r2SCAN run on Sr2ZnMoO6 [#12] finished: energy above hull (E_hull) = 3 meV per atom, cohesive energy = 5.37 eV per atom, calculated density = 5.78 g/cc
r2SCAN run on Ag2Cu3Cl8 [#2] finished: distance between the nearest copper and chlorine atoms = 2.29 angstrom, distance between the nearest silver and chlorine atoms = 2.59 angstrom